Task: estimate the r2SCAN meta-GGA result for a Ca dopant on an Y site (CaY) in YPb3 (Pm-3m) (Ca doping level: 12.5%) (remark: doubtful).
Answer: electronic density of states near the Fermi level (within about 0.4 eV) 0.501 states/eV per atom

Q: What does r2SCAN-L give for a neutral Pt self-interstitial (Pt_i) in Pt3CuAl6 (P3m1) (40-atom supercell, elemental reference states) (remark: doubtful: it includes the strain energy of another functional's geometry)?
A: The E_form is -1.4 eV.

Q: What does HSE06 hybrid DFT give for a sheet of TlGeF2Br (P21/m) (2 layers) (remark: doubtful: the cell may not be fully relaxed)?
A: The electron affinity χ is 3.0 eV.

Q: What does HSEsol give for a Rh dopant on a Ni site (RhNi) in TiCoNiCu (F-43m) (1 out of 8)?
A: The electronic density of states near the Fermi level (within about 0.4 eV) is 0.220 states/eV per atom.

Q: What does MVS give for Ca3Sc3ZnS8 (R-3m)?
A: The electronic density of states near the Fermi level (within about 0.4 eV) is 0.223 states/eV per atom.

Q: What does DFT (PBEsol) give for BeHg2Te3 (Cm)?
A: The calculated largest E_g near the Fermi energy is 0.444 eV and the calculated electronic gap between occupied and empty levels is 0.444 eV.

Q: What does DFT (PBEsol) give for Co4P4TeSe3 (Pc)?
A: The longitudinal acoustic velocity (polycrystalline average) is 6.540 km s⁻¹, the v_t (polycrystal) is 3.966 km s⁻¹ and the θ_D from the mean sound velocity is 531.5 K.

Q: What does r2SCAN+rVV10 give for Ni3Sn2Sb2 (Cm)?
A: The electronic density of states near the Fermi level (within about 0.2 eV) is 0.397 states/eV per atom.